DFT results

* Ge$_{3}$Si$_{5}$ [No. 38], +2% biaxial strain in the (100) plane: SevenNet-0 (machine-learned potential) lowest zone-center optical phonon frequency (negative if imaginary) 96.50 cm-1
* MoW [No. 123]: DFT (PBE) lowest zone-center optical phonon frequency (negative if imaginary) 79.80 cm-1
* ferrous selenide, 2D form: MACE-MPA-0 (machine-learned potential) lowest zone-center optical phonon frequency (negative if imaginary) 106.1 cm-1
* HfTiO4 [I-4m2]: PBE+U lowest zone-center optical phonon frequency (negative if imaginary) -100.4 cm-1
* PtAgSn2 [P-3m1], on the lattice of PtCuSn2: PET-OMat-S (machine-learned potential) lowest zone-center optical phonon frequency (negative if imaginary) 84.18 cm-1
* TiW [No. 221], -1% biaxial strain in the (001) plane: PET-OMAD-S (machine-learned potential) lowest zone-center optical phonon frequency (negative if imaginary) 261.9 cm-1
* InNi$_{2}$BiSb$_{2}$ [No. 160]: PET-OMat-S (machine-learned potential) lowest zone-center optical phonon frequency (negative if imaginary) 55.80 cm-1
* LiZr$_{2}$S$_{4}$ [No. 12]: PET-OMat-S (machine-learned potential) lowest zone-center optical phonon frequency (negative if imaginary) 106.8 cm-1